Simulation summary

According to rVV10, CuBr$_3$ (C2/m, monoclinic) has an electronic density of states near the Fermi level (within about 0.2 eV) of 1.319 states/eV per atom.
At the PET-OMat-S (machine-learned potential) level, SrCdSn2P4 (I-4) shows a mean atomic volume of 28.9 Å3/atom.
At the DFT (PBEsol) level, Rb1 S3 Ta1 (Amm2) shows a mean atomic volume of 23.0 Å3/atom.
At the MACE-MPA-0 (machine-learned potential) level, Rb2TlInO4 (P2/m) (-1% biaxial strain in the (010) plane) shows a total energy per atom referenced to zero strain of 1.273 meV/atom and an average in-plane normal stress (+ tensile, − compressive) of -1.232 GPa.
According to rVV10, HgF (I4/mmm) (at 2 GPa) has a theoretical minimum vertical band gap of 2.107 eV.
According to DFT (PBEsol), BaMgBiH (P3m1) has an effective mass of electrons of 0.26 m₀.
According to r²SCAN+SOC, Ti$_2$NbTa$_3$N$_6$ (R3, rhombohedral) (fixed Ti$_2$NbMo$_3$N$_6$ cell) has an electronic density of states near the Fermi level (within about 0.4 eV) of 0.361 states/eV per atom.
At the DFT-LDA level, MgMn$_2$P$_2$ (P$\bar{3}$m1, trigonal) shows an electronic density of states near the Fermi level (within about 0.2 eV) of 0.661 states/eV per atom, a spin polarisation in the vicinity of the Fermi level of -39.24 % and a largest atomic spin magnetic moment of 1.213 μ_B.
At the DFT (r2SCAN) level, Ge$_3$TiO$_8$ (P2/m, monoclinic) shows a volumetric mass density of 5.657 g cm⁻³, an average nearest-neighbor distance of 1.896 angstrom, a cell parameter a of 4.468 angstrom, a b of 2.891 angstrom, a unit-cell parameter c of 8.948 angstrom and an angle between the a and c axes of the conventional cell of 90.13 °.
According to AK13, Sr$_2$Mg$_3$O$_5$ (Immm, orthorhombic) (-0.8% uniaxial strain parallel to [001]) has an average high-frequency dielectric constant of 3.197 and a n$_∞$ (orientational average) of 1.788.
According to hybrid DFT (HSE06), Ca$_2$PtSn (P4/mmm, tetragonal) (remark: doubtful) has an electronic density of states near the Fermi level (within about 0.2 eV) of 0.298 states/eV per atom and an average electron speed at the Fermi level of 7.768 10⁵ m/s.
At the r²SCAN+D3(BJ) level, MgAl (Pmmm) shows an electronic density of states near the Fermi level (within about 0.4 eV) of 0.388 states/eV per atom, a free-carrier plasma energy averaged over all directions of 9.501 eV and a ρ$_{0λ}$ averaged over transport directions of 7.390 10⁻¹⁶ Ω m².